Simulation summary

At the PBE0-D3(BJ)//ωB97X-D3(BJ) level, the gas-phase dissociative electron attachment e⁻ + BOCl2 → BCl2⁻ + O (remark: not checked against measurements) shows a thermochemical threshold energy at 0 K of 4.61 eV. According to B2GP-PLYP-D3(BJ)//ωB97X-D3(BJ), the gas-phase dissociative electron attachment e⁻ + Ru(iPrCp) → Ru + iPrCp⁻ (remark: not checked against measurements; an atom's spin-orbit lowering may be too small) has a thermochemical threshold energy at 0 K of 1.70 eV. At the r²SCAN-D4//ωB97X-D3(BJ) level, the gas-phase dissociative electron attachment e⁻ + Ir(iPr-amd)(CO) → Ir(CO) + iPr-amd⁻ (iPr-amd: N,N'-diisopropylacetamidinato) (remark: not checked against measurements) shows a thermochemical threshold energy at 0 K of 1.85 eV. According to B2GP-PLYP-D3(BJ)//ωB97X-D3(BJ), the gas-phase dissociative electron attachment e⁻ + GaHEt2 → GaEt2 + H⁻ (remark: not checked against measurements) has a thermochemical threshold energy at 0 K of 2.81 eV. At the ωB97M-V//ωB97X-D3(BJ) level, dissociative electron attachment to gas-phase TaF$_5$ yielding F⁻ and TaF$_4$ (remark: not checked against measurements) shows a thermochemical threshold energy at 0 K of 2.63 eV. According to B2GP-PLYP-D3(BJ)//ωB97X-D3(BJ), the gas-phase dissociative ionization e⁻ + SbMe2(NHMe) → SbMe(NHMe) + CH3⁺ + 2 e⁻ (remark: not checked against measurements) has a thermochemical threshold energy at 0 K of 12.15 eV. According to CCSD(T)//ωB97X-D3(BJ), the reaction GaHFCl(g) + e⁻ → GaHCl⁻(g) + F(g) (remark: not checked against measurements) has a thermochemical threshold energy at 0 K of 3.54 eV. At the ωB97M-V//ωB97X-D3(BJ) level, electron-impact ion-pair formation from gas-phase TaCl$_5$(OH$_2$) producing TaCl$_5$⁻ and H$_2$O⁺ (remark: not checked against measurements) shows a thermochemical threshold energy at 0 K of 10.49 eV. At the CCSD(T)//ωB97X-D3(BJ) level, the gas-phase dissociative electron attachment e⁻ + SiF(OMe) → Si(OMe)⁻ + F (remark: not checked against measurements) shows a thermochemical threshold energy at 0 K of 6.06 eV. At the CCSD(T)//ωB97X-D3(BJ) level, the gas-phase dissociative electron attachment e⁻ + SiCpCl2 → SiCl2 + Cp⁻ (remark: not checked against measurements) shows a thermochemical threshold energy at 0 K of -0.51 eV. At the B2GP-PLYP-D3(BJ)//ωB97X-D3(BJ) level, the process SiCl$_3$(OCH$_2$CF$_3$)(g) + e⁻ → SiCl$_2$(OCH$_2$CF$_3$)⁺(g, rearranged) + Cl(g) + 2e⁻ (remark: not checked against measurements) shows a thermochemical threshold energy at 0 K of 11.37 eV. At the ωB97M-V//ωB97X-D3(BJ) level, electron-impact ion-pair formation from gas-phase Cu(NH$_2$)$_2$ yielding Cu(NH$_2$)⁺ and NH$_2$⁻ (remark: not checked against measurements; the double hybrid and the other functionals disagree) shows a thermochemical threshold energy at 0 K of 9.86 eV. According to PBE0-D3(BJ)//ωB97X-D3(BJ), the gas-phase electron-impact dissociative ionization e + Os(OH)$_2$ → Os(OH)⁺ + OH + 2e (remark: not checked against measurements; a ground state's spin is unsure) has a thermochemical threshold energy at 0 K of 12.52 eV. According to r²SCAN-D4//ωB97X-D3(BJ), F-atom loss on electron ionization of gaseous AlF$_2$Br (products: AlFBr⁺ + F + 2 e⁻) (remark: not checked against measurements) has a thermochemical threshold energy at 0 K of 14.61 eV. At the ωB97M-V//ωB97X-D3(BJ) level, the gas-phase dissociative electron attachment e⁻ + WCl2(OH) → WCl(OH)⁻ + Cl (remark: not checked against measurements) shows a thermochemical threshold energy at 0 K of 2.99 eV. At the r²SCAN-D4//ωB97X-D3(BJ) level, the gas-phase dissociative ionization e⁻ + BCl(NEt2) → B(NEt2) + Cl⁺ + 2 e⁻ (remark: not checked against measurements) shows a thermochemical threshold energy at 0 K of 17.17 eV. At the PBE0-D3(BJ)//ωB97X-D3(BJ) level, the ionizing electron–MoF$_2$(OH) collision producing MoF$_2$ + OH⁺ + 2e in the gas phase (remark: not checked against measurements) shows a thermochemical threshold energy at 0 K of 17.30 eV. At the ωB97M-V//ωB97X-D3(BJ) level, the electron-induced dipolar dissociation of gaseous SeHI into H⁻ and SeI⁺ (remark: not checked against measurements) shows a thermochemical threshold energy at 0 K of 11.00 eV. According to ωB97M-V//ωB97X-D3(BJ), the gas-phase dissociative ionization e⁻ + AlFI2 → AlFI + I⁺ + 2 e⁻ (remark: not checked against measurements) has a thermochemical threshold energy at 0 K of 13.70 eV. According to ωB97M-V//ωB97X-D3(BJ), the gas-phase dissociative electron attachment e⁻ + TiCl(OEt) → TiCl + OEt⁻ (remark: not checked against measurements) has a thermochemical threshold energy at 0 K of 3.18 eV. According to ωB97M-V//ωB97X-D3(BJ), the gas-phase ion-pair formation e⁻ + SnCl3(OPh) → SnCl3⁻ + OPh⁺ + e⁻ (remark: not checked against measurements) has a thermochemical threshold energy at 0 K of 6.80 eV. At the B2GP-PLYP-D3(BJ)//ωB97X-D3(BJ) level, O-atom loss on electron ionization of gaseous SeOBr$_2$ (products: SeBr$_2$⁺ + O + 2 e⁻) (remark: not checked against measurements) shows a thermochemical threshold energy at 0 K of 12.42 eV. At the r²SCAN-D4//ωB97X-D3(BJ) level, the gas-phase dissociative electron attachment e⁻ + GaMe3(NH3) → GaMe2(NH3)⁻ (as loosely held pieces) + CH3 (remark: not checked against measurements) shows a thermochemical threshold energy at 0 K of 2.53 eV. According to B2GP-PLYP-D3(BJ)//ωB97X-D3(BJ), the gas-phase dissociative electron attachment e⁻ + InMe2(SiH3) → InMe2⁻ + SiH3 (remark: not checked against measurements) has a thermochemical threshold energy at 0 K of 1.42 eV. At the B2GP-PLYP-D3(BJ)//ωB97X-D3(BJ) level, dissociative electron ionisation of an isolated GeCl$_2$I molecule giving neutral GeCl$_2$, I⁺ and 2 outgoing electrons (remark: not checked against measurements) shows a thermochemical threshold energy at 0 K of 11.10 eV. At the CCSD(T)//ωB97X-D3(BJ) level, the gas-phase ion-pair formation e⁻ + SiH3(SiMe3) → SiH2(SiMe3)⁺ + H⁻ + e⁻ (remark: not checked against measurements) shows a thermochemical threshold energy at 0 K of 10.13 eV. At the PBE0-D3(BJ)//ωB97X-D3(BJ) level, the gas-phase dissociative ionization e⁻ + Zr(vinyl)(OMe)3 → Zr(vinyl)(OMe)2 + OCH3⁺ (rearranged) + 2 e⁻ (remark: not checked against measurements) shows a thermochemical threshold energy at 0 K of 12.09 eV. At the CCSD(T)//ωB97X-D3(BJ) level, dissociative electron attachment to gas-phase RuH(CO)$_3$ yielding H⁻ and Ru(CO)$_3$ (remark: not checked against measurements) shows a thermochemical threshold energy at 0 K of 1.82 eV. According to PBE0-D3(BJ)//ωB97X-D3(BJ), the gas-phase dissociative ionization e⁻ + AlCpCl2 → AlCpCl + Cl⁺ + 2 e⁻ (remark: not checked against measurements) has a thermochemical threshold energy at 0 K of 17.70 eV. At the r²SCAN-D4//ωB97X-D3(BJ) level, the gas-phase ion-pair formation e⁻ + HfCp → Hf⁺ + Cp⁻ + e⁻ (remark: not checked against measurements; an atom's spin-orbit lowering may be too small) shows a thermochemical threshold energy at 0 K of 9.11 eV. According to B2GP-PLYP-D3(BJ)//ωB97X-D3(BJ), the gas-phase dissociative electron attachment e⁻ + AsH2(iPr) → AsH2⁻ + iPr (remark: not checked against measurements) has a thermochemical threshold energy at 0 K of 1.28 eV. According to ωB97M-V//ωB97X-D3(BJ), the gas-phase dissociative ionization e⁻ + SiCpMe2 → SiMe2 + Cp⁺ + 2 e⁻ (remark: not checked against measurements) has a thermochemical threshold energy at 0 K of 10.17 eV.